Simulation summary

Formula  Space group  Case  Functional  Remark  Surface energy σ [J/m2]
HfTi2VO8 (hafnium titanium vanadium oxide)  Immm  (010) surface plane, 9.8 Å slab  GGA-PBEsol  -  0.6
BaPtGa intermetallic  P4/nmm  (100) surface plane, 9.3 Å slab  r²SCAN  -  0.6
SrCaAg intermetallic  I4mm  (110) surface plane, 10.7 Å slab  optPBE-vdW  -  0.5
YCuSi  P-6m2  (11-20) surface, 8.1 Å film  r²SCAN  -  1.7
Al2V2O7 (aluminum vanadium oxide)  C2/c  (001) surface plane, 4.8 Å slab  GGA-PBEsol  -  1.4
Cd3O2S  Cc  (010) surface, 11.3 Å film  MACE-MPA-0+D3(BJ) (machine-learned potential)  -  0.7
Ba5O4  I4/m  (101) surface, 9.3 Å film  r²SCAN  -  0.3
Sc2Cu2Zn3 intermetallic  C2/m  (100) surface plane, 4.2 Å slab  r2SCAN+D3(BJ)  -  1.7
Ti2CoAl intermetallic  R3m  (11-20) surface plane, 4.3 Å slab  MACE-MPA-0 (machine-learned potential)  -  1.6
Mg4AlSn intermetallic  P4/mmm  (101) surface plane, 7.7 Å slab  r²SCAN  -  0.5
ordered Ga0.6Al0.4P0.8Sb0.2  Imm2  (010) surface plane, 7.9 Å slab  GGA-PBEsol  -  0.8
Pd3Au3Ga2 intermetallic  P-62m  (10-10) surface plane, 12.2 Å slab  r²SCAN  -  1.2
MgScZr intermetallic  P4/nmm  (100) surface plane, 8.0 Å slab  r2SCAN+rVV10  doubtful: it includes the strain energy of another functional's geometry  1.5
BaAg3In intermetallic  I4mm  (100) surface plane, 7.5 Å slab  r2SCAN+SOC  doubtful: it includes the strain energy of another functional's geometry  0.7
wolframite-type MgWO4  -  (001) surface plane, 7.4 Å slab  LAK  doubtful: it includes the strain energy of another functional's geometry  1.4
AlB2P2As  C2  (100) surface plane, 10.3 Å slab  r2SCAN+SOC  doubtful: it includes the strain energy of another functional's geometry  1.3
MgZrPdZn  F-43m  (110) surface, 9.2 Å film  HSE  doubtful: it includes the strain energy of another functional's geometry  1.5
Hf4IrAu intermetallic  P4/mmm  (110) surface plane, 6.8 Å slab  r²SCAN  -  2.0
AgIn4 intermetallic  I4/m  (100) surface plane, 6.9 Å slab  HSE  doubtful: it includes the strain energy of another functional's geometry  0.4
RuIr4 intermetallic  I4/m  (110) surface plane, 8.5 Å slab  MACE-MPA-0 (machine-learned potential)  -  3.1
MgTiIrPt intermetallic  I-4m2  (100) surface plane, 8.3 Å slab  SevenNet-l3i5 (machine-learned potential)  -  1.3
RbAgF2 (rubidium silver fluoride)  R-3m  (10-10) surface plane, 4.7 Å slab  r²SCAN  doubtful: it includes the strain energy of another functional's geometry  0.3
TlFeS2 (thallium iron sulfide)  C2/m  (100) surface plane, 10.1 Å slab  r2SCAN+rVV10  not the ground state; doubtful  0.4
TlCdSbCl6  P312  (11-20) surface plane, 6.8 Å slab  r²SCAN  -  0.1
YbCuAs2  P4/nmm  (100) surface, 9.7 Å film  OFR2  doubtful: it includes the strain energy of another functional's geometry  1.3
La2Mo2C3 (lanthanum molybdenum carbide)  C2/m  (010) surface plane, 5.1 Å slab  r²SCAN  -  1.6
CoV  Pm-3m  (110) surface, 6.1 Å film  SevenNet-l3i5 (machine-learned potential)  -  2.4
Sr3GeO  Pnma  (001) surface, 7.1 Å film  HSE  doubtful: it includes the strain energy of another functional's geometry  0.6
zinc-blende AlAs  F-43m  (110) surface, 4.0 Å film  PET-OMAD-S (machine-learned potential)  -  0.7
RbMnSe2 (rubidium manganese selenide)  I-4m2  (100) surface plane, 7.9 Å slab  LDA  doubtful: it includes the strain energy of another functional's geometry  0.5
V3Ru4Zn intermetallic  R-3m  (11-20) surface plane, 4.2 Å slab  PET-OMat-S (machine-learned potential)  -  2.3
ScGe2 (scandium germanide)  Cmcm  (001) surface plane, 9.4 Å slab  r²SCAN  -  1.2